Computed values

Calculations on a small electron polaron in AuGeAs in C2 with DFT (r2SCAN) (remark: no self-trapped carrier was found) yield an energy gain upon self-trapping of 0.00 eV.
Calculations on the hydrogen interstitial in FeSbS in P2_1/c with r²SCAN with HSE06 band edges yield a donor level (+1/0) above Ev of 1.27 eV and a donor level (+1/0) below Ec of 0.04 eV.
With r²SCAN+rVV10, we obtain for the (111) surface of C12H6Li2O4 in P21/c (ending in O (out of HC3O) over 2 H, HC3 (out of HC3O) and H) an energy of occupied surface states above the valence band maximum of 0.20 eV and a directionally averaged tensile surface stress of -0.1 N/m.
Calculations on selenium on the molybdenum site in Mo2Se3S in P3m1 (Wyckoff site 1b, x = 1/3, y = 2/3, z = 0.49) with r²SCAN+rVV10 with HSE06 band edges (remark: further charges may be stable) yield an unpaired-electron count n_unp at a net charge of 0 of 0.00 and an unpaired-electron count n_unp at a net charge of -1 of 1.
Calculations on a neutral vacancy on the gallium sublattice in chalcopyrite silver thiogallate (Ga-rich) with DFT (r2SCAN) yield a ΔEf of 4.83 eV.
Calculations on a gallium-on-aluminum substitution neighboring a gallium-on-aluminum substitution in θ-aluminum oxide with DFT (r2SCAN) yield an Eb ((Ga_Al–Ga_Al) (q = 0) formed from Ga_Al (q = 0) + Ga_Al (q = 0), positive means attraction) of 0.00 eV.
With DFT (r2SCAN), we obtain for the YbPb(100) surface in P4/mmm (terminated by a half-occupied layer of Pb, with Yb beneath) an outward relaxation of surface Pb atoms relative to the slab center of -0.38 angstrom.
With r²SCAN with HSE06 band edges, we obtain for a carbon-on-indium substitution in RuIn3 in P4_2/mnm (Wyckoff position 4c at (0, 0.5, 0), growth conditions giving the defect its lowest formation energy) (remark: further charges may be stable) a defect formation energy ΔHD,q (q = +1, EF = EV) of 2.62 eV and a defect formation energy ΔHD,q (q = -1, EF = EV) of 4.36 eV.